First-principles data

Cu9In4 (P-43m), at 7.5 GPa by DFT (r2SCAN) → cell volume per atom 14 A^3/atom